Q: What does PET-MAD-S 1.6 (machine-learned potential) give for ordered Hg₀.₇₅Zn₀.₂₅Se (I4̄2m)?
A: The bulk modulus is 50 GPa.

Task: estimate the PET-OMAD-S (machine-learned potential) result for RhAsTe (P2₁3).
Answer: bulk modulus 123 GPa